Within MACE-MPA-0+D3(BJ) (machine-learned potential), SeO2Cl2 in Fdd2 (at 2 GPa) is found to have a mean atomic volume of 21 Å³/atom.
Ta2Nb3Hg in Cmmm was studied in r2SCAN+rVV10, where its calculated bandgap equals 0.0 eV.
Within v2-sregTM, C5H4N2S2 in P21/m is found to have a calculated bandgap of 0.7 eV.
Ir7Al3 in C2/m was studied in DFT (r2SCAN), where its electronic density of states near the Fermi level (within about 0.2 eV) equals 0.467 states/eV per atom.